[GGA-PBEsol] SrCaIn2Al2Se8 (P422): electron band mass = 0.24 m₀
[LMBJ] CaLi4AsP (P2/m) (remark: doubtful): electron band mass = 0.50 m₀